{"compound": "Cu", "system": "-0.75% equibiaxial strain in (001)", "method": "PBEsol", "resistivity times mean free path, ρλ (in the basal plane) [10⁻¹⁶ Ω m²]": 6.486, "resistivity times mean free path, ρλ (along c) [10⁻¹⁶ Ω m²]": 6.441, "energy relative to the unstrained cell [meV/atom]": 0.649, "mean in-plane stress, positive in tension [GPa]": -1.344}
{"compound": "rocksalt HfN", "space_group": "#225", "system": "+1% [001] uniaxial strain", "method": "r2SCAN", "resistivity times mean free path, ρλ (in the basal plane) [10⁻¹⁶ Ω m²]": 6.505, "resistivity times mean free path, ρλ (along c) [10⁻¹⁶ Ω m²]": 6.764, "energy relative to the unstrained cell [meV/atom]": 1.920, "uniaxial stress, positive in tension [GPa]": 5.321}
{"compound": "Ni₃CuIn₂", "space_group": "#187", "method": "PBEsol", "resistivity times mean free path, ρλ (in the basal plane) [10⁻¹⁶ Ω m²]": 16.78, "resistivity times mean free path, ρλ (along c) [10⁻¹⁶ Ω m²]": 10.38, "Poisson's ratio (Hill average)": 0.308, "longitudinal speed of sound in a polycrystal [km/s]": 4.907, "transverse speed of sound in a polycrystal [km/s]": 2.583, "elastic Debye temperature [K]": 345.3}
{"compound": "cubic LuH₂", "system": "(001)-plane biaxial strain: +2.25%, cell clamped out of plane", "method": "r2SCAN", "resistivity times mean free path, ρλ (in the basal plane) [10⁻¹⁶ Ω m²]": 14.23, "resistivity times mean free path, ρλ (along c) [10⁻¹⁶ Ω m²]": 14.62, "energy relative to the unstrained cell [meV/atom]": 7.154, "mean in-plane stress, positive in tension [GPa]": 4.653}
{"compound": "beta-Sn", "space_group": "I41/amd", "system": "at 6 GPa", "method": "PBEsol", "resistivity times mean free path, ρλ (in the basal plane) [10⁻¹⁶ Ω m²]": 7.463, "resistivity times mean free path, ρλ (along c) [10⁻¹⁶ Ω m²]": 8.643}
{"compound": "TaVN", "space_group": "#156", "system": "lattice parameters set to TaNbN values", "method": "r2SCAN", "resistivity times mean free path, ρλ (in the basal plane) [10⁻¹⁶ Ω m²]": 11.10, "resistivity times mean free path, ρλ (along c) [10⁻¹⁶ Ω m²]": 11.15}
{"compound": "Nb₂CSi", "space_group": "#187", "system": "lattice parameters set to W₂CSi values", "method": "r2SCAN", "resistivity times mean free path, ρλ (in the basal plane) [10⁻¹⁶ Ω m²]": 12.68, "resistivity times mean free path, ρλ (along c) [10⁻¹⁶ Ω m²]": 20.88}
{"compound": "MoGeSi", "space_group": "I4mm", "method": "PBEsol", "resistivity times mean free path, ρλ (in the basal plane) [10⁻¹⁶ Ω m²]": 62.06, "resistivity times mean free path, ρλ (along c) [10⁻¹⁶ Ω m²]": 45.43, "Poisson's ratio (Hill average)": 0.170, "longitudinal speed of sound in a polycrystal [km/s]": 7.384, "transverse speed of sound in a polycrystal [km/s]": 4.658, "elastic Debye temperature [K]": 632.6}
{"compound": "Au", "system": "-2% equibiaxial strain in (001)", "method": "LDA", "resistivity times mean free path, ρλ (in the basal plane) [10⁻¹⁶ Ω m²]": 8.402, "resistivity times mean free path, ρλ (along c) [10⁻¹⁶ Ω m²]": 8.178}
{"compound": "AlB2-type ZrB₂", "space_group": "#191", "method": "r2SCAN", "resistivity times mean free path, ρλ (in the basal plane) [10⁻¹⁶ Ω m²]": 23.07, "resistivity times mean free path, ρλ (along c) [10⁻¹⁶ Ω m²]": 25.41, "Poisson's ratio (Hill average)": 0.129, "longitudinal speed of sound in a polycrystal [km/s]": 9.623, "transverse speed of sound in a polycrystal [km/s]": 6.280, "elastic Debye temperature [K]": 942.5, "lab value": "Poisson's ratio 0.144 (298 K), Debye temperature 585 K (calorimetric, low temperature, acoustic modes only convention, low-temperature heat capacity)"}
{"compound": "TaNbC₂", "space_group": "#187", "method": "PBEsol", "resistivity times mean free path, ρλ (in the basal plane) [10⁻¹⁶ Ω m²]": 11.09, "resistivity times mean free path, ρλ (along c) [10⁻¹⁶ Ω m²]": 5.795}
{"compound": "beta1-NiZn", "method": "PBE", "resistivity times mean free path, ρλ (in the basal plane) [10⁻¹⁶ Ω m²]": 13.55, "resistivity times mean free path, ρλ (along c) [10⁻¹⁶ Ω m²]": 6.617}